a-InGaZnO4, Ga atom (bonded to 4 O; 3.41 Å from the defect) at interstitial H (charge -1; as H on metal; nearest metals In at 1.9 Å, Ga at 2.0 Å, Zn at 2.6 Å, Ga at 3.1 Å and Zn at 3.4 Å); LAK on r2SCAN geometries (remark: such values missed their lab check; a learned potential made the glass; usually not the lowest form at this charge; the sign means little, as η is near 1); nuclear quadrupole coupling constant C_Q of ⁷¹Ga -15.7 MHz